Calculated properties

Formula	Symmetry	Functional	Result
CaFe5As3	P21/m	r²SCAN	average Bader volume of Ca 12.3 Å^3; average Bader volume of Fe 12.5 Å^3; average Bader volume of As 20.5 Å^3
CeGe2Pt	Immm	r²SCAN	average Bader volume of Ce 20.5 Å^3; average Bader volume of Pt 22.8 Å^3; average Bader volume of Ge 19.0 Å^3
Ag3Pd2Sr2	C2/m	r²SCAN	average Bader volume of Sr 19.1 Å^3; average Bader volume of Pd 25.9 Å^3; average Bader volume of Ag 22.7 Å^3
Cs4F10Fe3	Cmce	r2SCAN+U	average Bader volume of Cs 34.2 Å^3; average Bader volume of Fe 9.6 Å^3; average Bader volume of F 15.3 Å^3
Ca4SbNTe	Cmcm	r2SCAN+rVV10	average Bader volume of Ca 14.3 Å^3; average Bader volume of Sb 53.8 Å^3; average Bader volume of N 19.0 Å^3; average Bader volume of Te 50.0 Å^3
Ge4LaNi9	I4/mcm	r²SCAN	average Bader volume of La 20.2 Å^3; average Bader volume of Ni 11.8 Å^3; average Bader volume of Ge 14.1 Å^3
Br6Cs3Hg	Cmc2_1	r2SCAN+rVV10	average Bader volume of Cs 39.6 Å^3; average Bader volume of Hg 22.3 Å^3; average Bader volume of Br 40.5 Å^3
Rb3CmF8	I4/mmm	r²SCAN	average Bader volume of Rb 25.3 Å^3; mean Bader volume per curium atom 13.9 Å^3; average Bader volume of F 15.7 Å^3
Au2Pd2Sc	C2/m	r²SCAN	average Bader volume of Sc 10.0 Å^3; average Bader volume of Pd 17.3 Å^3; average Bader volume of Au 19.6 Å^3
La3PaRb3S8	R-3m	r2SCAN+rVV10	average Bader volume of Rb 28.8 Å^3; average Bader volume of La 21.7 Å^3; average Bader volume of Pa 20.5 Å^3; average Bader volume of S 35.6 Å^3
F6KPtTl	P-31c	r²SCAN	average Bader volume of K 21.5 Å^3; average Bader volume of Tl 32.4 Å^3; average Bader volume of Pt 12.5 Å^3; average Bader volume of F 16.4 Å^3
Ga2Ta	Cmcm	r²SCAN	average Bader volume of Ta 16.1 Å^3; average Bader volume of Ga 16.0 Å^3
ZnO (zinc oxide)	P4_2/mnm	r²SCAN	average Bader volume of Zn 10.9 Å^3; average Bader volume of O 13.7 Å^3
Au4LaMgY2	R-3m	r²SCAN	average Bader volume of La 22.5 Å^3; average Bader volume of Y 15.7 Å^3; average Bader volume of Mg 6.7 Å^3; average Bader volume of Au 31.2 Å^3
Hg2O6SeZn	P-1	r²SCAN	average Bader volume of Hg 21.2 Å^3; average Bader volume of Zn 8.9 Å^3; average Bader volume of Se 8.2 Å^3; average Bader volume of O 13.8 Å^3
Cr2K3P3S12	P2_1/c	r2SCAN+rVV10	average Bader volume of K 22.3 Å^3; average Bader volume of Cr 9.8 Å^3; average Bader volume of P 10.1 Å^3; average Bader volume of S 31.3 Å^3
Cs2MoO2S2	C2/c	r2SCAN+rVV10	average Bader volume of Cs 36.1 Å^3; average Bader volume of Mo 12.8 Å^3; average Bader volume of O 18.0 Å^3; average Bader volume of S 35.8 Å^3
YRhAl	Pnma	r²SCAN	average Bader volume of Y 15.2 Å^3; average Bader volume of Rh 30.7 Å^3; average Bader volume of Al 11.3 Å^3
AlPt4Sc2Sn	Amm2	r²SCAN	average Bader volume of Sc 10.3 Å^3; average Bader volume of Pt 24.0 Å^3; average Bader volume of Al 6.6 Å^3; average Bader volume of Sn 17.1 Å^3
CdCsH4Rb	Cmcm	r²SCAN	average Bader volume of Cs 41.5 Å^3; average Bader volume of Rb 32.3 Å^3; average Bader volume of Cd 27.2 Å^3; average Bader volume of H 15.8 Å^3
Pt5Ga3	Cmmm	r²SCAN	average Bader volume of Pt 17.5 Å^3; average Bader volume of Ga 10.4 Å^3
AuCa2In3	Pmm2	r²SCAN	average Bader volume of Ca 14.9 Å^3; average Bader volume of Au 31.3 Å^3; average Bader volume of In 30.7 Å^3
Ga4O7Sn	Pmn2_1	r²SCAN	average Bader volume of Ga 8.9 Å^3; average Bader volume of Sn 26.9 Å^3; average Bader volume of O 16.1 Å^3
FePd12Al3	P4/mmm	r²SCAN	average Bader volume of Fe 10.8 Å^3; average Bader volume of Pd 16.6 Å^3; average Bader volume of Al 7.3 Å^3
Cl15NiTh6	Im-3m	r2SCAN+rVV10	average Bader volume of Ni 25.4 Å^3; average Bader volume of Th 22.5 Å^3; average Bader volume of Cl 34.3 Å^3
Bi2HgO4	C2/m	r2SCAN+rVV10	average Bader volume of Bi 19.1 Å^3; average Bader volume of Hg 21.8 Å^3; average Bader volume of O 13.7 Å^3
AlAuV2	I4/mmm	r²SCAN	average Bader volume of V 11.9 Å^3; average Bader volume of Au 25.3 Å^3; average Bader volume of Al 10.3 Å^3
MoPtRhTa	Pmmm	r²SCAN	average Bader volume of Ta 12.8 Å^3; average Bader volume of Mo 14.0 Å^3; average Bader volume of Rh 15.9 Å^3; average Bader volume of Pt 18.5 Å^3
ThB6	Pm-3m	r²SCAN	average Bader volume of Th 20.3 Å^3; average Bader volume of B 8.2 Å^3
B2BaBe2F2O6Zn	P-3	r²SCAN	average Bader volume of Ba 21.9 Å^3; average Bader volume of Zn 8.7 Å^3; average Bader volume of Be 1.4 Å^3; average Bader volume of B 1.5 Å^3; average Bader volume of O 13.2 Å^3; average Bader volume of F 12.6 Å^3
CuNa2O12P4	C2/c	r2SCAN+U	average Bader volume of Na 9.1 Å^3; average Bader volume of Cu 9.6 Å^3; average Bader volume of P 2.9 Å^3; average Bader volume of O 16.9 Å^3
C18H10BF2N3	P-1	r2SCAN+rVV10	average Bader volume of C 10.0 Å^3; average Bader volume of H 6.4 Å^3; average Bader volume of B 1.2 Å^3; average Bader volume of N 16.0 Å^3; average Bader volume of F 15.9 Å^3